- unsupported 8-cation-layer HfO2 (112) slab cleaved from the tetragonal P42/nmc phase, indexed on a 3.6 × 3.6 × 5.2 Å cell, with 3 NH3 taken up on each face per 36 Å² cell: PBEsol on r2SCAN+rVV10 geometries (remark: not checked against measurements) E_rel of the parent crystal (reference: bulk monoclinic P21/c) 134.8 meV per cation
- a free-standing (111) film of 2 cation layers cut from polar orthorhombic (Pca21) ZrO2, polar axis c, in-plane lattice relaxed, with areas as cut, bare, faces named by its polarization as cut: LDA on r2SCAN+rVV10 geometries (remark: not checked against measurements) E_rel of the parent crystal (reference: bulk monoclinic P21/c) 40.1 meV per cation
- a free-standing (100) film of 2 cation layers cut from polar orthorhombic (Pca21) Hf0.5Zr0.5O2, polar axis c, Hf and Zr in alternate planes, in-plane lattice relaxed, with areas as cut, bare, faces named by its polarization as cut: one-shot HSE06 on r2SCAN+rVV10 orbitals and geometries (remark: not checked against measurements) E_rel of the parent crystal (reference: bulk monoclinic P21/c) 66.1 meV per cation